orthorhombic Si$_2$P$_2$S [Cmc2$_1$] by DFT (PBEsol) -> electron effective mass 0.34 m₀
monoclinic ZrGe$_2$Si$_3$N$_8$ [Pm] by DFT (PBEsol) -> ΔH$_f$ -0.82 eV/atom
monoclinic TaAlO$_4$(100) surface [C2/m], slab thickness = 11.6 Å by r2SCAN meta-GGA -> valence band maximum below the vacuum level 7.92 eV
monoclinic Al$_2$Ga$_2$InAs$_5$ [Cm], substitutional S impurity at the As site (S$_{\mathrm{As}}$) (next to 3 Ga and 1 In), 1/15 substitution by DFT (PBEsol) -> a-axis length 7.071 Å, length of lattice vector b 4.069 Å, c lattice constant 16.77 Å, mean dopant-site bond length (CN = 4) 2.529 Å, ΔV$_{atom}$/V$_{atom}$ 0.324 %
monoclinic NbTaAgLiTe$_6$ [Cm] by r2SCAN+SOC -> electronic density of states near the Fermi level (within about 0.4 eV) 0.209 states/eV per atom
Nb2AsP [Pc], (010) surface, 4.8 Å film by WC (remark: doubtful: it includes the strain energy of another functional's geometry) -> specific surface energy 1.92 J/m2
rhombohedral CrBr$_3$, freestanding sheet, 1 ML by rev-vdW-DF2 -> hole conductivity effective mass (directional harmonic mean) 3.930 m₀, largest single-site spin moment (m$_{max}$) 2.904 Bohr magnetons
monoclinic AlBNAs [Cm], neutral Al-on-As antisite defect (Al$_{\mathrm{As}}$), (10$\bar{1}$0) biaxial strain ε = -1.5% (indexed on the ordered crystal's axes), 36 atoms per cell, elemental reference states by DFT (PBEsol) -> energy of formation 2.47 eV